Computed values

formula & symmetry & functional & enthalpy of formation [eV atom⁻¹] \\
\hline
monoclinic CoAl2Si & P21/c & r²SCAN & -0.3 \\
cubic Ti7MnC8 & Fm-3m & r²SCAN & -0.8 \\
orthorhombic TaMo2C2 & Pnma & r²SCAN & -0.3 \\
Sr2AgF7 & C2/c & r²SCAN & -3.0 \\
YFeScCrN4 & Cmmm & r²SCAN & -1.2 \\
monoclinic SrVO3F & P21/m & r²SCAN & -3.1 \\
trigonal BaCaSn2Ge2 & P-3m1 & r²SCAN & -0.6 \\
rhombohedral Al5BiP4 & R-3m & r2SCAN+rVV10 & -0.5 \\